rhombohedral ordered In₀.₅Al₀.₅Sb (space group No. 160), Ge_Al center, on 1 of 7 sublattice sites / DFT (r2SCAN) / lattice parameter a 4.521 Å / c-axis length 22.05 Å / average distance from the dopant site to its 4 nearest neighbors 2.778 Å / atomic volume change ΔΩ/Ω_0 0.821 %
Mg2Rh3Ge2 (space group R-3m) / DFT (r2SCAN) / lattice parameter a 4.261 Å / c-axis length 20.96 Å
BeCd4Te5 (space group Imm2) / hybrid DFT (HSE06) / lattice parameter a 4.482 Å / b-axis lattice constant 22.57 Å / c-axis length 6.396 Å / theoretical density 5.629 g cm⁻³ / nearest-neighbor distance averaged over all atoms 2.682 Å / minimum distance between any two atoms 2.442 Å
tetragonal Ag₂ZnAlTe₄ (space group No. 82), In_Al center, on 1 of 4 sublattice sites / DFT (r2SCAN) / lattice parameter a 6.327 Å / c-axis length 12.24 Å / average distance from the dopant site to its 4 nearest neighbors 2.801 Å / atomic volume change ΔΩ/Ω_0 1.223 %
In6GaN7 (space group I-4m2), Al substituting for In (site 3 of 3), 16.7% Al / DFT (r2SCAN) / lattice parameter a 3.406 Å / c-axis length 34.06 Å / average distance from the dopant site to its 4 nearest neighbors 1.942 Å / atomic volume change ΔΩ/Ω_0 -5.554 %
orthorhombic Cu₃SbS₄ (space group No. 31), Br_S center (site 2 of 3), on 1 of 16 sublattice sites / DFT (r2SCAN) / lattice parameter a 7.538 Å / b-axis lattice constant 6.549 Å / c-axis length 6.390 Å / atomic volume change ΔΩ/Ω_0 1.889 %
L12 Ni₃Fe, Au_Ni center, on 1 of 24 sublattice sites / DFT (r2SCAN) / lattice parameter a 3.540 Å / average distance from the dopant site to its 12 nearest neighbors 2.572 Å / atomic volume change ΔΩ/Ω_0 2.225 %
Chevrel-phase Mo₃S₄, I_S center (4-fold site), on 1 of 16 sublattice sites / DFT (r2SCAN) / lattice parameter a 9.358 Å / c-axis length 11.03 Å / average distance from the dopant site to its 4 nearest neighbors 2.824 Å / atomic volume change ΔΩ/Ω_0 3.773 %
orthorhombic ordered CdS₀.₂₅Se₀.₂₅Te₀.₅ (space group No. 47) / DFT (r2SCAN) / lattice parameter a 4.131 Å / b-axis lattice constant 5.846 Å / c-axis length 8.300 Å / theoretical density 6.760 g cm⁻³ / nearest-neighbor distance averaged over all atoms 2.897 Å / mean bond length at the Cd site for 6-fold coordination 2.927 Å
trigonal CsPbInCl₆ (space group No. 149) / DFT (PBEsol) / lattice parameter a 7.114 Å / c-axis length 7.349 Å / theoretical density 3.442 g cm⁻³ / nearest-neighbor distance averaged over all atoms 2.668 Å / nearest-neighbor distance averaged over Cl atoms 2.529 Å
tetragonal Y₂ScGa₂ (space group No. 127), Sn_Ga center, on 1 of 12 sublattice sites / DFT (r2SCAN) / lattice parameter a 7.512 Å / c-axis length 4.270 Å / average distance from the dopant site to its nearest neighbor 2.699 Å / atomic volume change ΔΩ/Ω_0 1.093 %
monoclinic ordered Sn₀.₂₅Ge₀.₇₅Se₀.₂₅Te₀.₇₅ (space group No. 6), Cu_Sn center, on 1 of 4 sublattice sites / DFT (r2SCAN) / lattice parameter a 7.196 Å / b-axis lattice constant 4.135 Å / c-axis length 7.944 Å / average distance from the dopant site to its 6 nearest neighbors 3.051 Å / atomic volume change ΔΩ/Ω_0 -1.300 %
orthorhombic InGa₃Al₂N₆ (space group No. 21), Ge_Al center, on 1 of 4 sublattice sites / DFT (r2SCAN) / lattice parameter a 4.560 Å / b-axis lattice constant 13.70 Å / c-axis length 4.569 Å / average distance from the dopant site to its 4 nearest neighbors 1.919 Å / atomic volume change ΔΩ/Ω_0 1.869 %
monoclinic Ca₂MnSnSe₄ (space group No. 10) / hybrid DFT (HSE06) / lattice parameter a 7.176 Å / b-axis lattice constant 4.145 Å / c-axis length 7.215 Å
tetragonal HfV₂WN₂ (space group No. 99), P_N center (next to 4 Hf, 1 V and 1 W), doped with 25% phosphorus / DFT (r2SCAN) / lattice parameter a 3.266 Å / c-axis length 7.271 Å / average distance from the dopant site to its 6 nearest neighbors 2.311 Å / atomic volume change ΔΩ/Ω_0 10.50 %
orthorhombic SrScAgSeTe₂ (space group No. 63) / hybrid DFT (HSE06) / lattice parameter a 4.293 Å / b-axis lattice constant 14.31 Å / c-axis length 10.68 Å / theoretical density 5.820 g cm⁻³ / nearest-neighbor distance averaged over all atoms 2.796 Å / minimum distance between any two atoms 2.621 Å
cubic HfPtNi₄ (space group No. 216), Co_Pt center, on 1 of 4 sublattice sites / DFT (r2SCAN) / lattice parameter a 6.692 Å / average distance from the dopant site to its 16 nearest neighbors 2.786 Å
alpha-iron disilicide, Ag_Si center, on 1 of 16 sublattice sites / DFT (r2SCAN) / lattice parameter a 2.689 Å / c-axis length 5.194 Å / average distance from the dopant site to its 5 nearest neighbors 2.574 Å / atomic volume change ΔΩ/Ω_0 2.453 %
tetragonal RuNi₃Al₄ (space group No. 123) / DFT (r2SCAN) / lattice parameter a 2.956 Å / c-axis length 11.16 Å / theoretical density 6.559 g cm⁻³ / nearest-neighbor distance averaged over all atoms 2.502 Å / minimum distance between any two atoms 2.482 Å
ScCoGe, (101̄0) slab, with a thickness of about 11 Å, orientation given in the ordered crystal's own axes / DFT (PBEsol) / lattice parameter a 3.777 Å / b-axis lattice constant 6.365 Å / nearest-neighbor distance averaged over all atoms 2.500 Å / out-of-plane distance between the outermost atoms 9.864 Å
monoclinic Cu₂CdSiS₂Te₂ (space group No. 5), Sb_Te center, on 1 of 8 sublattice sites / DFT (r2SCAN) / lattice parameter a 12.32 Å / b-axis lattice constant 5.789 Å / c-axis length 5.798 Å / average distance from the dopant site to its 4 nearest neighbors 2.606 Å / atomic volume change ΔΩ/Ω_0 -0.034 %
tetragonal MnFe₃N₄ (space group No. 121) / DFT (r2SCAN) / lattice parameter a 4.197 Å / c-axis length 8.434 Å
trigonal Ru₂Rh (space group No. 156) / DFT (PBEsol) / lattice parameter a 2.692 Å / c-axis length 25.56 Å
Y2LuAlO6 (space group R-3), Hf substituting for Y, 1 in 8 / hybrid DFT (HSE06) / lattice parameter a 5.566 Å / c-axis length 13.36 Å / average distance from the dopant site to its 6 nearest neighbors 2.171 Å / atomic volume change ΔΩ/Ω_0 -1.584 %